Calculated properties

DFT-PBE run on O₈Si₃Sn (Cmmm), lattice parameters set to SnGe₃O₈ values finished: harmonic average of the effective mass of holes over crystal directions = 1.545 m_0
DFT-PBEsol run on MnSnNP (P3m1), -0.5% uniaxial strain along [1-100] finished: net magnetic moment μ = 0.47 Bohr magnetons per atom
WC run on CaSn2ZnSe4 (P4mm) finished: density of states within about 0.2 eV of the Fermi energy = 0.214 states/eV per atom
DFT-PBE run on GaAlAsSb (P3m1), -0.5% uniaxial strain along [1-100] finished: energy difference ΔE with respect to the unstrained lattice = 0.104 meV atom⁻¹, σ (uniaxial, tension positive) = -0.328 GPa